Crystal & Theory & Remark & 0 K thermochemical limit for the reaction [eV] \\
\hline
gas-phase dissociative ionization e⁻ + B(allyl)Me2 → BMe2 + allyl⁺ + 2 e⁻ & CCSD(T)//ωB97X-D3(BJ) & not checked against measurements & 11.84 \\
Cl atom elimination from HfH3Cl upon gas-phase electron capture to leave the HfH3⁻ anion & ωB97M-V//ωB97X-D3(BJ) & not checked against measurements; a ground state's spin is unsure & 5.18 \\